Calculated properties

1. otherwise H-terminated Si(001)-2×1, band of the C-Si stretch of SiH2 bonded to C and Cl (mixed with the Si-C stretch of C bonded to four Si; one mode per cell) at the reacting site after the step SiH2Cl2(g) → SiH2Cl* + Cl* (at the two atoms of one dimer (bare Si and bare C)), 2.4 nm² surface cell: r2SCAN+rVV10 (remark: the product may have lower forms) harmonic wavenumber 779 cm-1, harmonic wavenumber with D in place of H 784 cm-1
2. α-cristobalite SiO2(101) with a single-silanol density of 4.9 nm⁻², gain peak (mostly the symmetric O-C stretch of CH bonded to two O) in the infrared difference spectrum (after less before, reacting groups only, field normal to the surface, 20 cm-1 line width) of the step O-Ru(C5H5)* + HCOOH → O-Ru(O2CH)* + CpH (earlier: RuCp2 binds at O-H and loses Cp as CpH), 1.6 nm² surface cell: r2SCAN+rVV10 (remark: such values missed their lab check in r2SCAN+rVV10; the product may have lower forms) harmonic wavenumber 1365 cm-1
3. wurtzite GaN (P63mc), B on Ga's site next to a vacancy of Ga, charge -1, C1 symmetry, local vibrational mode: the 2nd highest of 6 found about its light atoms: HSE06 at r2SCAN's lattice (remark: may lie within the host's longitudinal optical band) harmonic wavenumber 776 cm-1
4. a-Si3N4 surface (4.3 NH2 nm⁻², 4.3 NH nm⁻²), band of the rock of NH2 bonded to Si (mixed with the motion of the slab's own bonds; the higher in wavenumber of 2 such; one mode per cell) at the reacting site before the step N-H* + HfCl4 → N-HfCl3* + HCl, 1.2 nm² surface cell: DFT-PBEsol (remark: such values missed their lab check in r2SCAN+rVV10; one small patch, and a learned potential made the glass) harmonic wavenumber 934 cm-1
5. cubic gallium(III) phosphide, (O_P–Mg_Ga) defect complex, charge 0, C3v symmetry, local vibrational mode: the highest of 2, shared by the defect's Mg and O: RPBE at r2SCAN's lattice (remark: the cell may be too small; may lie within the host's longitudinal optical band) harmonic wavenumber (64-site cell, one k-point) 423 cm-1
6. hydroxylated monoclinic HfO2(-111), with 2.3 terminal OH and 2.3 bridging OH per nm², band of the rock of CH3 bonded to Si (the higher in wavenumber of 2 such; 3 modes per cell) at the reacting site after the step O-H* + SiMe3(NMe2) → O-SiMe3* + HNMe2, 1.3 nm² cell: DFT-PBEsol (remark: such values missed their lab check in r2SCAN+rVV10; the product may have lower forms) harmonic wavenumber (intensity-weighted mean) 818 cm-1
7. OH-terminated α-Al2O3(0001) with 15.3 bridging OH nm⁻², band of the symmetric N-C stretch of CH3 bonded to N (mixed with the bend of OH bonded to two Al; rock of CH3 bonded to N; one mode per cell) at the reacting site after the step O-H* + SiMe2(NMe2)2 → O-SiMe2(NMe2)* + HNMe2, 1.4 nm² surface cell: rev-vdW-DF2 (remark: such values missed their lab check in r2SCAN+rVV10; the product may have lower forms) harmonic wavenumber 958 cm-1
8. clean Ir(111) surface, band of the bend of IrH bonded to 9 Ir (the higher in wavenumber of 2 such; one mode per cell) at the reacting site after the step Pt(MeCp)Me3 → C9H15Pt* + H* (Pt(MeCp)Me3 dissociates at a C-H bond of the ring's methyl), 1.0 nm² surface cell: r2SCAN+rVV10 (remark: such values missed their lab check in r2SCAN+rVV10; the product may have lower forms) harmonic wavenumber 486 cm-1, harmonic wavenumber with D in place of H 345 cm-1
9. rock-salt magnesia, (B_Mg–Al_Mg) defect complex, charge +2, Cs symmetry, local vibrational mode: the 2nd highest of 4: HSE06 at r2SCAN's lattice (remark: its lab check passed, but had no case like this) harmonic wavenumber (78-site cell, one k-point) 1178 cm-1
10. zinc-blende aluminum arsenide, point defect O_As, charge -1, Cs symmetry, local vibrational mode: the 3rd highest of 8, mostly of atoms other than the defect's O, in a phonon gap: RPBE at r2SCAN's lattice (remark: its lab check passed, but had no case like this) harmonic wavenumber (64-site cell, one k-point) 294 cm-1
11. Mo(110) bearing 0.5 ML O at threefold hollow sites in a (2×1) arrangement, band of the up-and-down vibration of H bonded to three Mo (mixed with the in-plane vibration of H bonded to three Mo; one mode per cell) at the reacting site after the step H2S → SH* + H* (H2S dissociates at a bond to H), 1.1 nm² surface cell: rev-vdW-DF2 (remark: such values missed their lab check in r2SCAN+rVV10; the product may have lower forms) harmonic wavenumber 1324 cm-1
12. germanium-I, (O_i–S_Ge) defect complex, at the measured lattice, charge +2, Cs symmetry, local vibrational mode: the 2nd highest of 3: DFT-HSE06 harmonic wavenumber (64-site cell, one k-point) 443 cm-1
13. bare GaAs(110), band of the As-Si stretch of Si bonded to As and three C (one mode per cell) at the reacting site after the step SiMe3(NMe2) → SiMe3* + NMe2*, 1.4 nm² surface cell: DFT-PBEsol (remark: the product may have lower forms) harmonic wavenumber 325 cm-1
14. CuAu-type InGaAs2, (H_i–Be_Ga) defect complex, In and Ga in alternate (001) planes (the real alloy is mostly random), charge 0, Cs symmetry, local vibrational mode: the 5th highest of 6, a bend or wag of H across its bonds to As and Be: DFT-r2SCAN (remark: the cell may be too small) harmonic wavenumber 416 cm-1, harmonic wavenumber (D in place of the defect's H) 306 cm-1
15. Ru(0001), with a quarter layer of O in hcp hollows (2×2), band of the Ru-C stretch of CH bonded to two C and Ru (mixed with the skeletal bend at CH bonded to two C and Ru; one mode per cell) at the reacting site after the step RuCp2 → Ru(C5H5)* + C5H5*, 1.0 nm² cell: rev-vdW-DF2 (remark: such values missed their lab check in r2SCAN+rVV10; another conformer than in r2SCAN+rVV10; the product may have lower forms) harmonic wavenumber 369 cm-1
16. hexagonal La2O3 (P-3m1), Al on La's site, charge -1, Cs but nearly C3v symmetry, local vibrational mode: the 2nd highest of 4: HSE06 at r2SCAN's lattice (remark: its lab check passed, but had no case like this) harmonic wavenumber 682 cm-1